Calculated properties

| Formula | Space group | System | Method | Remark | ∫(ρ↑ − ρ↓) dV over the atom's Voronoi cell [electrons] |
|---|---|---|---|---|---|
| monoclinic HfO2 | P21/c | Nb on Hf's site next to interstitial N, charge -1, spin 1/2, about C1 symmetry, nucleus: Hf with 7 O at 2.02 to 2.28 Å, 3.28 Å from the atom with the most spin | PBEsol on HSE06 geometries | this charge is never the stable one | 0.001 |